Simulation summary

crystal	symmetry	method	remark	result
stillwellite-type lanthanum borogermanate	P31	r2SCAN with HSE06 band edges	-	p-type Fermi-level pinning energy relative to the valence band maximum 1.48 eV; EC − EF at the n-type dopability limit 1.94 eV
Li2B6O9F2	Cc	r2SCAN with HSE06 band edges	only lower bounds	p-type Fermi-level pinning energy relative to the valence band maximum 2.77 eV; EC − EF at the n-type dopability limit 2.22 eV
CuAlCl4	P-42c	r2SCAN with HSE06 band edges	only lower bounds	p-type Fermi-level pinning energy relative to the valence band maximum 0.00 eV; EC − EF at the n-type dopability limit 2.86 eV
SrIn2P2	P63/mmc	r2SCAN+rVV10 with HSE06 band edges	-	p-type Fermi-level pinning energy relative to the valence band maximum -1.13 eV; EC − EF at the n-type dopability limit -0.14 eV
MoTeO6	R-3	r2SCAN with HSE06 band edges	only lower bounds	p-type Fermi-level pinning energy relative to the valence band maximum 1.95 eV; EC − EF at the n-type dopability limit 0.34 eV
gallium selenide	P-6m2	r2SCAN+rVV10 with HSE06 band edges	-	p-type Fermi-level pinning energy relative to the valence band maximum -0.62 eV; EC − EF at the n-type dopability limit -0.22 eV
SiAsTe3	R-3	r2SCAN+rVV10 with HSE06 band edges	-	p-type Fermi-level pinning energy relative to the valence band maximum -0.17 eV
ordered MgSe0.5S0.5	P3m1	r2SCAN with HSE06 band edges	-	p-type Fermi-level pinning energy relative to the valence band maximum 0.33 eV; EC − EF at the n-type dopability limit -0.57 eV